First-principles data

According to DFT-PBEsol, tetragonal titanium orthosilicate (TiSiO4) in I41md (remark: doubtful: the cell and its end members may not have kept one structure) has an excess enthalpy over a mechanical mixture of P42/mnm TiO2 and P42/mnm SiO2 of 77.40 meV atom⁻¹.